Compound & Symmetry & Case & Method & Remark & Result \\
\hline
antiperovskite Co3ZnC & - & - & DFT (PBEsol) & - & lattice parameter a 3.684 Å \\
Sc8C3N & No. 166 & - & r2SCAN meta-GGA & - & DOS near EF (about ±0.4 eV) 0.584 states/eV per atom \\
Ti23PbAu8 & No. 119 & - & r2SCAN meta-GGA & - & lattice parameter a 10.20 Å; c 10.29 Å \\
In2Ti2O7(110) surface & No. 12 & 15.6 Å film & MS-B86bl & doubtful: it includes the strain energy of another functional's geometry & surface energy 0.79 J m⁻² \\